Formula  System  Functional  Remark  Energy change of reaction from isolated reactants to adsorbed products [eV]  Reaction energy to the fully separated products, referenced to the separated reactants [eV]
amorphous MoO3 surface bearing 4.1 OH groups per square nanometer, a model of the native oxide on Mo metal  reaction [C2H5O]* + Ru(tmm)(CO)3 → [C2H5O]Ru(tmm)(CO)2* + CO (Ru(tmm)(CO)3 = tricarbonyl(trimethylenemethane)ruthenium) at a full inhibitor layer of ethanol (bound by EtOH + OH* → C2H5O* + H2O; 3.4 per nm²), less one molecule per cell,, 1.46 nm² supercell  optB88-vdW//r2SCAN+rVV10  not checked against measurements; one patch of a glass that a learned potential made  0.65  0.93